Computed values

Crystal	Symmetry	experiment	Functional	Incompressibility [GPa]
SnTe	I4/m, No. 87	SnTe (cubic, Fm-3m): bulk modulus = 43.5 GPa (300 K)	r2SCAN+rVV10	23
Ti2AgC	P-3m1, No. 164	-	DFT (r2SCAN)	130
Y8Si5	I4/mcm, No. 140	-	DFT (r2SCAN)	72
CsNb5W4Si18N36	Amm2, No. 38	-	DFT (r2SCAN)	73